Computed values

According to r2SCAN+rVV10, a tungsten adatom on rhodium (100) (remark: the adatom is metastable, as it's lower once it enters or rearranges the surface; the program warned about an electronic state) has an adatom–Rh bond length (shortest) at the most stable site of 2.37 Å, a height h at the preferred adsorption site, above the top atom of the clean surface of 1.48 Å, a QTAIM (Bader) charge at the minimum-energy site of 0.82 e and an abs(μ_spin) on the adatom (Hirshfeld, lowest site) of 0.00 Bohr magnetons.